Calculated properties

orthorhombic SRO in Imma, +2% biaxial strain in the (010) plane / r2SCAN / first-shell Ru bond distance (max.) 2.030 angstrom / out-of-plane strain ε$_{⊥}$ for the (010) orientation -1.156 %
Ru2As2TeSe in P-1, at 2 GPa / HSE06 / first-shell Ru bond distance (max.) 2.879 angstrom / volume change -1.313 %